Simulation summary

| Crystal | Space group | Method | ε″ (interband, 3 eV) | ε″ (interband, 5 eV) |
|---|---|---|---|---|
| Sr4Ir3C5 | C2/m | DFT (r2SCAN) | 6.6 | 4.2 |